DFT results

r2SCAN run on C15 NbCo2 in Fd-3m, La substituting for Nb, 1 in 8 finished: energy of substitution = 1.59 eV
HSE06 run on (11-20) trigonal ordered Mg0.5Hg0.25Zn0.25S surface in P3m1, slab thickness = 6.0 Å finished: E_surf = 0.45 J m⁻²
r2SCAN+rVV10 run on orthorhombic tin monosulfide (SnS) in Cmc2_1, nanosheet, number of layers: 1 finished: electron affinity (EA) = 3.07 eV; vs lab value: SnS (Pnma): electron affinity 3.65 eV (single crystal, 300 K, XPS and IPES)
BEEF-vdW run on cubic ScAgCuIn in F-43m, cobalt at the copper position (Co_Cu), substituted fraction x = 1/8 (remark: doubtful) finished: net spin magnetic moment per cell = 0.841 μB
OFR2 run on triclinic InSb2Se in P-1 finished: calculated band gap E_g = 0.00 eV
r2SCAN+D3(BJ)+SOC run on wurtzite indium nitride, fluorine at the nitrogen position (F_N), substituted fraction x = 1/18 (remark: doubtful: it includes the strain energy of another functional's geometry) finished: energy of substitution = -1.64 eV
PBEsol run on Mg5HfAg4 in P4/mmm, (110) surface, 4.5 Å film finished: E_surf = 1.06 J m⁻²
r2SCAN run on monoclinic BaHBr2 in Pm finished: volume per atom = 30.5 Å³/atom
HSE06 run on Sr2Pd in I4/mcm finished: calculated band gap E_g = 0.00 eV
PBEsol+DMFT run on V2GaC MAX phase, iron at the vanadium position (Fe_V), x_Fe = 25% finished: largest long-lived d-shell local moment in the paramagnetic state = 0.989 μB, largest instantaneous d-shell magnetic moment = 1.943 μB
HSE06 run on (010) monoclinic La3Co2Ga3 surface in C2/m, slab thickness = 8.7 Å finished: near-Fermi-level density of states (DOS, window half-width ≈ 0.2 eV) = 0.525 states/eV per atom
MACE-MPA-0 (machine-learned potential) run on trigonal HfTiInN in P-3m1, iron at the titanium position (Fe_Ti), substituted fraction x = 1/8 finished: energy of substitution = 2.65 eV
HSE06 run on Heusler FeCo2Ga, chromium at the iron position (Cr_Fe), x_Cr = 25% finished: near-Fermi-level density of states (DOS, window half-width ≈ 0.4 eV) = 0.480 states/eV per atom, spin polarization around the Fermi energy = -52.52 %, net spin magnetic moment per cell = 25.33 μB, highest spin magnetic moment among all atomic sites = 3.301 μB
BLYP run on LaZrPd2, (110)-cut slab, thickness ≈ 7 Å, indices referred to the ordered cell, Sc substituted for the outermost La finished: calculated band gap E_g = 0.00 eV
SOGGA run on (10-10) hexagonal Ca2Pd6Ge3 surface in P-62m, slab thickness = 18.9 Å finished: work function φ = 3.61 eV
PBEsol run on orthorhombic Nb4WCr3N4 in Amm2 finished: near-Fermi-level density of states (DOS, window half-width ≈ 0.4 eV) = 0.371 states/eV per atom